Calculated properties

r2SCAN-D4//PBE0-D3(BJ) predicts that the gas-phase reaction Ta(NEt)(OtBu)3 → Ta(NEt)(OH)(OtBu)2 + Me2C=CH2 (remark: not checked against measurements) has a reaction enthalpy at 298 K of 77.8 kJ/mol.
HSE06 ΔSCF predicts that an O atom (bonded to 4 Hf at 2.10 to 2.32 Å; 3.6 Å into the amorphous HfO2 from the interface) in a stack of non-crystalline La$_{2}$O$_{3}$ layer over a non-crystalline HfO$_{2}$ underlayer (remark: atoms' shifts narrowly missed their lab check; one small model of the interface; includes this model's interface dipole) has a core-level O 1s binding-energy shift (relative to the mean line inside the amorphous La2O3) of 1.93 eV.